Simulation summary

third transition state in the aqueous cleavage of the P-F bond of [PH(O)2-F]⁻ by acid hydrolysis with H3O⁺, 3 further explicit waters, etchant at 1 mol/L, associative path; at this point: P-F breaks and 2 H transfers / ωB97M-V/SMD//B3LYP-D4 / Wiberg bond index (WBI) for the P-F bond to the departing group 0.23 / IAO partial charge of the central P 1.99 e / IAO charge on the leaving F -0.68 e